Calculated properties

| Compound | Symmetry | System | Method | Result |
|---|---|---|---|---|
| WTe4Cl6 | #15 | - | r2SCAN+rVV10 | G-modulus 5 GPa; Young modulus 14 GPa |
| ZrGa4C4 | P-3m1 | - | DFT-r2SCAN | ΔHf 0.13 eV atom⁻¹ |
| Pt2Pd2Fe | #12 | - | DFT-r2SCAN | average energy of a set of vacancies 1.24 eV |
| La3YO6 | R-3 | Mg on Y's site | r2SCAN, against HSE06's band edges | position of the defect's donor level below E_CBM 4.41 eV; acceptor transition level relative to the valence band maximum 1.03 eV; deepest defect transition level, from the nearer of the VBM and CBM 1.03 eV |